First-principles data

crystal & space group & functional & result \\
\hline
SnBa$_4$P & P4/mmm & r²SCAN & electric field gradient V$_{zz}$ at P 0.17 ×10²¹ V/m²; η$_Q$(P) 0.00 \\
PbMnS$_2$O$_8$ & P4$_3$2$_1$2 & r2SCAN+U & electric field gradient V$_{zz}$ at S 0.69 ×10²¹ V/m²; η$_Q$(S) 0.66; magnitude of the S quadrupole coupling constant 1.15 MHz; highest zero-field quadrupole resonance frequency of the S nuclei 0.617 MHz \\
MgV$_4$Sb$_2$P$_6$O$_{24}$ & C2 & r2SCAN+U & electric field gradient V$_{zz}$ at Mg -1.56 ×10²¹ V/m²; η$_Q$(Mg) 0.62; magnitude of the Mg quadrupole coupling constant 7.50 MHz; highest zero-field quadrupole resonance frequency of the Mg nuclei 2.11 MHz; electric field gradient V$_{zz}$ at Sb -13.4 ×10²¹ V/m²; η$_Q$(Sb) 0.10 \\
Y$_4$Sb$_2$AsTe & P2/m & r2SCAN+rVV10 & electric field gradient V$_{zz}$ at As -1.18 ×10²¹ V/m²; η$_Q$(As) 0.48; magnitude of the As quadrupole coupling constant 8.88 MHz; highest zero-field quadrupole resonance frequency of the As nuclei 4.60 MHz; electric field gradient V$_{zz}$ at Te -2.94 ×10²¹ V/m²; η$_Q$(Te) 0.04 \\